Calculated properties

At the LAK on r²SCAN geometries level, an O atom (bonded to 1 In, 1 Ga and 1 Zn; 2.97 Å from the defect) at interstitial H (charge +1; as a hydroxyl; nearest metals Zn at 2.5 Å, Ga at 2.6 Å, In at 2.6 Å, Zn at 2.9 Å and In at 3.1 Å) in amorphous InGaZnO4 cooled from the melt at 270 K/ps (remark: such values missed their lab check; a learned potential made the glass) shows a nuclear quadrupole coupling constant C_Q of ¹⁷O of -3.52 MHz.